Simulation summary

Within DFT-PBEsol, rhombohedral Sc2InGaO6 [R3, #146] is found to have an effective mass of electrons of 0.46 m_0.

Within PBE+U, tetragonal PbTiO3 [P4mm, #99] (+0.8% biaxial strain in the (110) plane) (remark: doubtful) is found to have an effective mass of electrons of 1.08 m_0.